Calculated properties

antiparallel CdI2-type PbCl2 bilayer along the AbC AcB → AbC BaC sliding path, sites lettered from the bottom, anions in capitals by r2SCAN+rVV10 (remark: not checked against measurements) -> monolayer C11^2D 17.5 N/m, monolayer C12^2D 4.6 N/m